DFT results

Ti3La2K2O10 [#139], +1.6% biaxial strain in the (110) plane by PBE => E_strained − E_unstrained 3.767 meV per atom, average in-plane normal stress (+ tensile, − compressive) 2.916 GPa
ordered PbHf0.5Zr0.5O3 [#123] by SevenNet-0 (machine-learned potential) (remark: without LO-TO splitting) => highest optical phonon frequency at Γ 737 cm^-1
ordered SnS1.25Se0.75 [#8], +1.6% uniaxial strain along [100], other dimensions held by PBEsol (remark: doubtful) => directional harmonic mean hole mass ⟨1/m_h*⟩⁻¹ 0.588 m_e
spinel Ti2LiO4 [#227], +3% biaxial strain in the (001) plane by PBE => mean density of states in a window of roughly ±0.4 eV centred on E_F 0.356 states/eV per atom, E_strained − E_unstrained 11.44 meV per atom, average in-plane normal stress (+ tensile, − compressive) 5.646 GPa
Li2NbBiO6 [R3], R3 order with 50% unlike pairs by PBEsol => ΔE relative to the R3 ordered structure (46% unlike pairs) 83.78 meV per atom
CdSnO3 [C2/m], +1% biaxial strain in the (010) plane by PBEsol (remark: doubtful) => directional harmonic mean hole mass ⟨1/m_h*⟩⁻¹ 4.118 m_e
TaAlBa2O6 [#225] by vdW-DF-C09 => conduction-band effective mass 0.83 m_e
InSc2YN4 [#119], -1% biaxial strain in the (001) plane by PBE => V/N 12.6 Å³ per atom